Calculated properties

Ti-substituted Zn₂SnO₄ (P₄₁₂₂) (6.25% Sn-site substitution, [Ti] = 7.7×10²⁰ cm⁻³), neutral dopants arranged periodically, fixed undoped r2SCAN cell, without spin-orbit interaction by TASK on r2SCAN geometries (remark: not checked against measurements) => band center of the lowest Ti d-derived CB state above the valence-band maximum 3.86 eV, Ed,min − EV for the lowest Ti d level in the conduction band 3.70 eV, E_top − E_VBM of the lowest Ti d resonance in the conduction band 3.98 eV, occupation of the lowest Ti d level in the conduction band 0.0 %, fraction on Ti of the lowest Ti d level in the conduction band 85 %